DFT results

1. a-In–Ga–Zn–O with cation ratio In:Ga:Zn = 1:2:1, In atom (bonded to 5 O; 3.02 Å from the defect) at interstitial H (charge -1; as H on metal; nearest metals Ga at 1.7 Å, In at 2.1 Å, In at 2.4 Å, Zn at 2.8 Å and In at 3.0 Å): r²SCAN (remark: such values missed their lab check, which had only other elements; a learned potential made the glass; usually not the lowest form at this charge; includes a lasting rearrangement of the glass) indium-115 quadrupolar coupling C_Q 279 MHz, quadrupolar asymmetry parameter ηQ 0.49
2. low-density a-InGaZnO4 model with ρ = 5.53 g·cm⁻³, O atom (of a hydroxyl; neighbours Ga at 1.94 Å (which has 5 O), In at 2.22 Å (6 O), In at 2.53 Å (6 O); H at 0.999 Å; 1.0 Å from the defect) at interstitial H (charge -1; as a hydroxyl; nearest metals In at 2.5 Å, Ga at 2.6 Å, In at 2.8 Å, In at 2.8 Å and Zn at 2.9 Å): LAK ΔSCF on r²SCAN geometries (remark: a learned potential made the glass; it may ionize in a larger cell; metals trap two of the electrons, and in HSE06 such forms are almost never as stable as charge +1; without the cell's charged background, about 0.2 eV higher per unit of positive charge) ΔEB(O 1s) with respect to the pristine-film O average 1.60 eV
3. a-In–Ga–Zn–O with cation ratio In:Ga:Zn = 1:3:2, O atom (neighbours Ga at 1.85 Å (which has 4 O), Ga at 1.86 Å (4 O), In at 2.15 Å (5 O)), defect-free, quenched sample 3, 1 eV broadening, energy scale calibrated to ZnO's measured peak: r²SCAN with a full core hole (remark: such values missed their lab check; a learned potential made the glass) O K-edge XANES onset energy at σ = 0.25 Mb 532.81 eV, centroid energy of the O K-edge absorption spectrum between 528 and 548 eV 538.77 eV, position of the 1st of 2 absorption peaks at the O K edge 535.2 eV, energy position of oxygen K-edge XANES peak 2 of 2 538.0 eV
4. F-doped amorphous In-Zn-O (one F_O, In:Zn = 5:1), mean over 6 sites with 3 In around the defect's anion, Fermi level at the conduction band minimum, against ½F2 and ½O2: HSE (remark: a learned potential made the glass; not checked against measurements; some sites trap no further electrons) defect formation energy, q = +1 -1.53 eV
5. bare Ru(0001), reaction [C6H15O3Si]* + HfCl4 → Cl* + [C6H15O3Si]HfCl3* at a full inhibitor layer of trimethoxy(propyl)silane (bound by Si(nPr)(OMe)3 → SiC6H15O3* + ½ H2; 1.9 per nm²), 1.57 nm² cell, gas at 10 Pa: transition-state theory on r²SCAN+rVV10 (remark: not checked against measurements; from a constrained structure, not a true saddle; other bonds change too; the product can fall back, so it assumes a further step that takes 1 s; with estimated vibrations) log10 of the net turnover frequency in s⁻¹ at 150 °C, neglecting competing reactions 0.3, log10 of the net turnover frequency in s⁻¹ at 250 °C, neglecting competing reactions -2.3, log10 of the net turnover frequency in s⁻¹ at 350 °C, neglecting competing reactions -4.0
6. dissociation of adsorbed CH3O into CH3* and O* on Si-terminated C54 TiSi2(111): rev-vdW-DF2 dTS(C-O), breaking bond 2.06 angstrom, imaginary frequency of the transition state (magnitude, rigid slab) 501 cm-1, Bader charge on the adsorbate in the transition state (net) -1.17 e, zero-point vibrational energy correction to the forward reaction barrier -0.13 eV
7. the gas-phase dissociation C4F10 → CF3CFCF2CF3 + F, parent molecule: decafluorobutane: ωB97M-V//ωB97X-D3(BJ) (remark: not checked against measurements) bond dissociation energy at 0 K 4.91 eV
8. the reaction Al(Me-amd)Cl* → AlCl* + Me-amd* on Al-terminated RuAl(100), Me-amd: N,N'-dimethylacetamidinate: optB88-vdW//rev-vdW-DF2 (remark: this method puts whole depositions too far uphill) reaction energy at infinite separation of the adsorbed species 0.25 eV
9. Ni2MgLa2 (space group P4/mbm, No. 127), r2SCAN structure: GGA-PBEsol G/A (ballistic) across (001) 0.464 ×10¹⁵ S/m², G/A (ballistic) across (100) 0.392 ×10¹⁵ S/m², G/A (ballistic) across (110) 0.383 ×10¹⁵ S/m², G/A (ballistic) across (101) 0.467 ×10¹⁵ S/m², G/A (ballistic) across (111) 0.459 ×10¹⁵ S/m²
10. electron-impact fragmentation of TiF(OH)2 gas into the positive ion TiF(OH)⁺ and the negative ion OH⁻: PBE0-D3(BJ)//ωB97X-D3(BJ) (remark: not checked against measurements) reaction threshold energy from thermochemistry at 0 K 10.73 eV
11. CuAl2 (copper dialuminide) (space group I4/mcm, No. 140), 1/2[1-11](011) slip, between atomic planes 1.19 Å apart: PBEsol on r²SCAN geometries (remark: not checked against measurements) unstable stacking-fault energy, relaxed only along the normal 957 mJ/m²
12. formation of CH* and N* from HCN* on the Mo/N-terminated β-Mo2N(001) slab: harmonic transition-state theory on r²SCAN+rVV10//rev-vdW-DF2 (remark: the same calculation in rev-vdW-DF2 missed its lab check on barriers) log10 k_fwd (s⁻¹) at 200 °C -5.4, log10 k_fwd (s⁻¹) at 300 °C -2.1, log10 k_fwd (s⁻¹) at 400 °C 0.2, log10 kb (s⁻¹ per site, unit coverages) at 300 °C -10.6, log₁₀ of the surface reaction probability per collision from the gas phase at 300 °C 0.0